TiTaCoAl₃ [Amm2] ((010) in-plane biaxial strain of +2.25%) was studied in LDA, where its V/N equals 14.5 Å³ per atom. Within r²SCAN, Sc₂AlN₃ [Immm] is found to have a V/N of 10.4 Å³ per atom.